DFT results

Task: estimate the r2SCAN meta-GGA result for Pa<sub>2</sub>SnSb<sub>3</sub> (space group P-4m2, No. 115).
Answer: shear modulus 47 GPa and Young's modulus 120 GPa